First-principles data

We ran HSE06@PBE on SrCa3O4 (C2/m) and found that its calculated E_gap is 5.41 eV.
When trigonal barium silicide (P-3m1, no. 164) is calculated with r2SCAN meta-GGA, the calculated E_gap is 0.00 eV. As measured, BaSi2 (orthorhombic, BaSi2 type, Pnma) has a band gap of 1.3 eV (300 K, indirect; one of two listed values).